DFT-HSE06 run on fluorine interstitial near the heterointerface of an amorphous HfO2 film on amorphous InGaZn4O7, 0.0 Å into the amorphous InGaZn4O7 from interface 1, bonded to 2 Hf + 1 Zn at charge -1 (remark: one site in one model; shallow levels aren't counted; includes a wider rearrangement of the stack) finished: q for E_VBM ≤ E_F ≤ E_CBM in a-InGaZn4O7 = -1 e